The reaction O-H* + RuCp2 → O-Ru(C5H5)* + CpH (RuCp2 = bis(cyclopentadienyl)ruthenium) at a full inhibitor layer of (dimethylamino)trimethylsilane (bound by SiMe3(NMe2) + H* → SiC3H9* + C2H7N; 2.8 per nm²), less one molecule per cell, on OH-terminated amorphous SiO₂ (4.1 OH nm⁻²) (at a gas pressure of 10 Pa, in a 1.45 nm² simulation cell) was studied in transition-state theory on rev-vdW-DF2//r2SCAN+rVV10 (remark: not checked against measurements; one patch of a glass that a learned potential made; the slab has a lower form; with estimated vibrations), where its kB T² d ln k/dT for the reaction from the adsorbed state at 250 °C equals 2.21 eV, its log10 of the rate constant from the adsorbed state in s⁻¹ at 250 °C equals -9.8, its log kb (base 10, backward reaction, s⁻¹) at 250 °C equals 3.2, its Ea,des of the gaseous product at 250 °C (Arrhenius) equals 1.37 eV, its base-10 logarithm of the product desorption rate constant in s⁻¹ at 250 °C equals 4.8 and its log10 of the reaction probability per surface collision at 250 °C equals -21.0.
Within transition-state theory on optB88-vdW//r2SCAN+rVV10, the reaction Hf(NMe2)4 → C8H23HfN4* + H* (by C-H scission; Hf(NMe2)4 = tetrakis(dimethylamido)hafnium) at a full inhibitor layer of pyridine (bound by pyridine → pyridine*; 2.5 per nm²), less one molecule per cell, on bare Ru(0001) (1.57 nm² cell, gas at 10 Pa) (remark: not checked against measurements; other bonds change too; the inhibitors move aside, over an unknown barrier; with estimated vibrations) is found to have a kB T² d ln k/dT for the reaction from the adsorbed state at 250 °C of 0.13 eV, a log10 of the rate constant from the adsorbed state in s⁻¹ at 250 °C of 7.4, a log kb (base 10, backward reaction, s⁻¹) at 250 °C of 8.5 and a log10 of the reaction probability per surface collision at 250 °C of -0.7.
The reaction [C4H9S]* + Ta(NMe2)5 → NMe2* + [C4H9S]Ta(NMe2)4 (Ta(NMe2)5 = pentakis(dimethylamido)tantalum) at a full inhibitor layer of butanethiol (bound by BuSH → C4H9S* + ½ H2; 6.1 per nm²) on clean Cu(111) (at a gas pressure of 10 Pa, in a 1.48 nm² simulation cell) was studied in transition-state theory on optB88-vdW//r2SCAN+rVV10 (remark: not checked against measurements; a surface atom is drawn up, over an unknown barrier; an inhibitor lifts off the surface, over an unknown barrier; from a constrained structure, not a true saddle; includes a rearrangement of the surface; the top may be a constrained point on the way into the layer; with estimated vibrations), where its kB T² d ln k/dT for the reaction from the adsorbed state at 250 °C equals 2.60 eV, its log10 of the rate constant from the adsorbed state in s⁻¹ at 250 °C equals -11.0 and its log10 of the reaction probability per surface collision at 250 °C equals -24.6.
Within transition-state theory on HSE06-D3(BJ)//r2SCAN+rVV10, the reaction N-H* + MoO2Cl2 → N-MoO2Cl* + HCl at a full inhibitor layer of acetic acid (bound by AcOH + NH2* → C2H3O2* + NH3; 4.3 per nm²), less one molecule per cell, on amorphous Si₃N₄ with 4.3 NH₂ and 4.3 NH per 100 Å² of surface (at a gas pressure of 10 Pa, in a 1.16 nm² simulation cell) (remark: not checked against measurements; its edge-sharing tetrahedra may be unusually reactive; one patch of a glass that a learned potential made; the slab has a lower form; with estimated vibrations) is found to have a kB T² d ln k/dT for the reaction from the adsorbed state at 400 °C of 1.18 eV, a log10 of the rate constant from the adsorbed state in s⁻¹ at 400 °C of 4.4, a log kb (base 10, backward reaction, s⁻¹) at 400 °C of 10.0, an Ea,des of the gaseous product at 400 °C (Arrhenius) of 0.37 eV, a base-10 logarithm of the product desorption rate constant in s⁻¹ at 400 °C of 12.7 and a log10 of the reaction probability per surface collision at 400 °C of -2.8.